Calculated properties

a-InGaZnO4 at a low density of 4.75 g/cm³, O atom (bonded to 1 In, 1 Ga and 1 Zn at 1.78 to 2.13 Å), quenched, defect-free, sample ID 6
functional: DFT-r2SCAN
remark: such values missed their lab check; a learned potential made the glass
oxygen-17 quadrupolar coupling C_Q: 5.27 MHz
asymmetry parameter η of the electric field gradient tensor: 0.54